Computed values

crystal, system, method, remark, O-Si bond length within the adsorbate [Å], longest Si-I bond length within the adsorbate [Å]
SiI2OCH3 on Si-terminated NbSi2(10-12) with 11.7 O atoms per nm² preadsorbed, A = 1.53 nm², rev-vdW-DF2, the surface itself rearranges; the layer rearranges into a lower form than its reference; may include a further rebuilding of the surface, 1.78, 2.69